hydroxyl-covered monoclinic HfO₂(-111) with OH densities of 2.3 nm⁻² (terminal) and 2.3 nm⁻² (bridging), surface Hf atom (bonded to 6 O, and to O of the adsorbate; 1.6 Å below the adsorbate-free surface's top heavy atom; one of 2 alike) beside intact adsorbed SiPh(OMe)3, areal coverage of 0.76 per square nanometer / r²SCAN ΔSCF on r²SCAN+rVV10 geometries (remark: its lab check passed, but had no case like this; its calibration, in a metal, may not carry over; less sure for a transition metal in a compound) / BE(Hf 4f7/2) relative to E_vac of the surface prior to adsorption (single-line experimental calibration) 21.46 eV